compound; space group; system; theory; remark; formation energy [eV/atom]
monoclinic NiMn2S4; C2/m; -; DFT-HSE06; "not the ground state; doubtful: it includes the strain energy of another functional's geometry"; -0.3
orthorhombic PbGa2Se2Te2; Cccm; -; SCAN+rVV10; -; -0.4
trigonal LaSrZn2Sn2; P-3m1; -; DFT-r2SCAN; -; -0.7
rhombohedral Sc4RhCo2Zn; R-3m; -; DFT-HSE06; -; -0.5
cubic Mn2CoIn; F-43m; -; MS-PBEl; doubtful: it includes the strain energy of another functional's geometry; 0.0
hexagonal SrPtAu4; P-6m2; -; TM; -; -0.4
orthorhombic SrPbHf2O6; Pmma; Pmma order with 33% unlike pairs; DFT (LDA); doubtful: it includes the strain energy of another functional's geometry; -3.4
orthorhombic Ti2Cu3Ga; Cmmm; -; DFT-HSE06; doubtful; -0.1
BaZn2P2; P-3m1; -; vdW-DF-C09; -; -0.7
monoclinic TeAsI; C2; -; MS1; doubtful: it includes the strain energy of another functional's geometry; -0.1
monoclinic Cu2HgSc2S5; Cm; -; DFT-PBEsol; -; -1.0
FrMnBi; P4/nmm; -; DFT-PBEsol; -; 0.0